With r2SCAN+rVV10, we obtain for the etch step (*Si)2SnF2 + F2(g) → (*Si)SnF3 + *SiF (F2 breaking the Sn-Si back bond; once the site has reacted with 1 F2; Sn in place of the reacting Si atom) on F-terminated Si(100)-(2×1) (one F per dimer atom) (1.18 nm² slab model) (remark: its k-points omit Γ, so the gap may be too wide) a highest occupied level of the slab (before the step, relative to vacuum) of -6.92 eV, a lowest unoccupied level of the slab (before the step, relative to vacuum) of -5.52 eV, a highest occupied level of the slab (after the step, with any gaseous product gone, relative to vacuum) of -7.12 eV and a lowest unoccupied level of the slab (after the step, with any gaseous product gone, relative to vacuum) of -5.51 eV.